Q: What does r2SCAN+rVV10 give for titanium-doped ZrO2, monoclinic P21/c polymorph, 6.25% cation-site doping (film constrained in plane to the (001) net of the polar phase, biaxially strained by +1%, own lowest-energy orientation, alloy modeled by one Zr30Ti2O64 SQS)?
A: The effective coordination number of Ti is 5.7, the mean bond length of Ti is 2.018 Å, the effective coordination number of Zr is 6.8, the mean bond length of Zr is 2.148 Å, the effective coordination number of O is 3.4 and the mean bond length of O is 2.140 Å.

Task: estimate the r2SCAN+rVV10 result for tetragonal (P42/nmc) HfO2 with Ti on 6.25% of the cation sites (clamped to the polar phase's (001) plane at -3% biaxial strain, in its own lowest orientation, one quasi-random Hf30Ti2O64 cell) (remark: the tetragonal cell is distorted, and is tetragonal only on average).
Answer: effective coordination number of Ti 4.8, mean bond length of Ti 1.898 Å, effective coordination number of Hf 6.4, mean bond length of Hf 2.102 Å, effective coordination number of O 3.1 and mean bond length of O 2.088 Å

Q: What does r2SCAN+rVV10 give for Ti-doped tetragonal Hf0.5Zr0.5O2 (P42/nmc) with 6.25% of the cation sites substituted (film constrained in plane to the (111) net of the polar phase, biaxially strained by +2%, own lowest-energy orientation, alloy modeled by one Hf15Zr15Ti2O64 SQS) (remark: the tetragonal cell is distorted, and is tetragonal only on average)?
A: The effective coordination number of Ti is 5.0, the mean bond length of Ti is 1.934 Å, the effective coordination number of Hf is 6.1, the mean bond length of Hf is 2.108 Å, the effective coordination number of Zr is 6.7 and the mean bond length of Zr is 2.152 Å.